DFT results

crystal; functional; remark; forward barrier from the local minimum just before the transition state [eV]; reverse barrier from the local minimum just after the transition state [eV]
transfer of C2H4 from adsorbed Ir(C2H4) to the Ir(211) surface, leaving an Ir adatom; non-spin-polarized r2SCAN+rVV10//rev-vdW-DF2 in VASP; "the same calculation in rev-vdW-DF2 missed its lab check; these minima needn't be the lowest"; 0.146; 0.278
the reaction CN* → C* + N* on Rh(211); non-spin-polarized r2SCAN+rVV10//rev-vdW-DF2; "the same calculation in rev-vdW-DF2 missed its lab check; these minima needn't be the lowest"; 1.672; 0.426
SiHOH* dissociation into OH* and SiH* on Mo(110); non-spin-polarized r2SCAN+rVV10//rev-vdW-DF2; "the same calculation in rev-vdW-DF2 missed its lab check; these minima needn't be the lowest"; 0.260; 0.897
reaction Mo(NH2)F3* + H* → Mo(NH2)F2* + HF* on β-Mo2N(001); non-spin-polarized r2SCAN+rVV10//rev-vdW-DF2; "the same calculation in rev-vdW-DF2 missed its lab check; these minima needn't be the lowest"; 1.882; 0.310
SiCl2(CH3)2* dissociation into SiCl2CH3* and CH3* on W(110); non-spin-polarized r2SCAN+rVV10//rev-vdW-DF2; "the same calculation in rev-vdW-DF2 missed its lab check; these minima needn't be the lowest"; 0.574; 1.373
breakup of surface-bound CH3N(CH3)CH2CN(CH3)CH3 into adsorbed CH3N(CH3)CCH2 and N(CH3)2 fragments on the (110) face of NiAl; non-spin-polarized r2SCAN+rVV10//rev-vdW-DF2; "the same calculation in rev-vdW-DF2 missed its lab check; these minima needn't be the lowest"; 0.752; 0.586
CH* → C* + H* on Ru(10-11); non-spin-polarized r2SCAN+rVV10//rev-vdW-DF2; "the same calculation in rev-vdW-DF2 missed its lab check; these minima needn't be the lowest"; 0.880; 0.681
reaction CH3* → CH2* + H* on tetragonal WSi2(112); non-spin-polarized r2SCAN+rVV10//rev-vdW-DF2 in VASP; "the same calculation in rev-vdW-DF2 missed its lab check; these minima needn't be the lowest"; 1.519; 0.156
reaction CHOH* → COH* + H* on RhAl(110); non-spin-polarized r2SCAN+rVV10//rev-vdW-DF2; "the same calculation in rev-vdW-DF2 missed its lab check; these minima needn't be the lowest"; 0.492; 0.884
reaction Ti(cyclo[CCHCHCHCH])Cl3* → TiCl3* + cyclo[CCHCHCHCH]* on Al3Ti(110); non-spin-polarized r2SCAN+rVV10//rev-vdW-DF2; "the same calculation in rev-vdW-DF2 missed its lab check; these minima needn't be the lowest"; 0.702; 0.018
reaction NH3* + I* → NH2* + HI* on IrAl(110); non-spin-polarized r2SCAN+rVV10//rev-vdW-DF2; "the same calculation in rev-vdW-DF2 missed its lab check; these minima needn't be the lowest"; 1.756; 0.106
reaction SiH3N(CH3)2* → N(CH3)2* + SiH3* on tetragonal MoSi2(112); non-spin-polarized r2SCAN+rVV10//rev-vdW-DF2; "the same calculation in rev-vdW-DF2 missed its lab check; these minima needn't be the lowest"; 0.503; 1.028
breakup of surface-bound SiFN(CH3)2 into adsorbed N(CH3)2 and SiF fragments on the (011) face of IrSi; non-spin-polarized r2SCAN+rVV10//rev-vdW-DF2 in VASP; "the same calculation in rev-vdW-DF2 missed its lab check; these minima needn't be the lowest"; 0.507; 0.221
the reaction SiI2* → SiI* + I* on CoSi(100); non-spin-polarized r2SCAN+rVV10//rev-vdW-DF2; "the same calculation in rev-vdW-DF2 missed its lab check; these minima needn't be the lowest"; 0.264; 0.082
reaction CH* → C* + H* on TaSi2(10-12); non-spin-polarized r2SCAN+rVV10//rev-vdW-DF2; "the same calculation in rev-vdW-DF2 missed its lab check; these minima needn't be the lowest"; 1.385; 0.572
reaction CH3NH* → CH2NH* + H* on θ-CuAl2(001); non-spin-polarized r2SCAN+rVV10//rev-vdW-DF2 in VASP; "the same calculation in rev-vdW-DF2 missed its lab check; these minima needn't be the lowest"; 0.780; 0.009